DFT results

Formula; Space group; Method; Local spin moment on O [μ_B]
CaC2-type potassium dioxide; -; PBE+D3; 0.32
tetragonal CsO2; I4/mmm; SCAN; 0.32